Computed values

CoAg3 (Pmm2), +1.5% uniaxial strain along [100] by PBEsol => density of states within about 0.2 eV of the Fermi level 1.016 states/eV per atom, spin polarisation near the Fermi level -73.75 %, largest spin moment on one atom 1.724 μB, energy relative to the unstrained cell 1.586 meV/atom, uniaxial stress, positive in tension 2.140 GPa
Ni2InSn (Fm-3m), +1% biaxial strain in the (001) plane by PBE => density 9.121 g/cm³, mean distance to the nearest neighbour 2.748 Å, shortest distance from In to its first shell of neighbours 2.748 Å, longest distance from In to its first shell of neighbours 2.748 Å, strain normal to the (001) plane -1.311 %